{"compound": "LuThAl6", "space_group": "#187", "method": "DFT (r2SCAN)", "unit cell dimension a [Å]": 6.364, "unit-cell parameter c [Å]": 4.565}
{"compound": "(0 1 0)-oriented AgAu2 surface", "space_group": "#71", "system": "slab thickness = 10.2 Å", "method": "WC", "remark": "doubtful: it includes the strain energy of another functional's geometry", "surface energy per unit area [J/m^2]": 1.33}
{"compound": "(1 1 0)-oriented thortveitite-type scandium pyrosilicate surface", "system": "slab thickness = 5.1 Å", "method": "DFT-PBE", "calculated Eg [eV]": 3.76}
{"compound": "Sc2Ga2SiO8", "space_group": "C2/m", "system": "neutral O vacancy (next to 3 Ga and 1 Sc), 39-atom cell", "method": "DFT-PBEsol", "avg. 1NN radial relaxation around the defect (+ outward, − inward) [Å]": -0.089, "largest atomic shift in the host crystal [Å]": 0.738}